Computed values

| Formula | Symmetry | Case | Method | Distance from B to Hf (the nearest Hf among the neighbors of B and of its starting site) [Å] | Stretching force constant between B and Hf (the nearest Hf among the neighbors of B and of its starting site) [eV/Å²] | Distance from B to O (the 4th nearest O among the neighbors of B and of its starting site) [Å] | Stretching force constant between B and O (the 4th nearest O among the neighbors of B and of its starting site) [eV/Å²] | Distance from B to O (the 5th nearest O among the neighbors of B and of its starting site) [Å] | Stretching force constant between B and O (the 5th nearest O among the neighbors of B and of its starting site) [eV/Å²] |
|---|---|---|---|---|---|---|---|---|---|
| monoclinic HfO2 | #14 | substitutional boron on the hafnium site, q = -1, B displaced from the lattice site on relaxation, similar to a vacancy–interstitial complex | r2SCAN | 2.54 | 7.8 | 3.09 | -0.9 | 3.21 | -0.9 |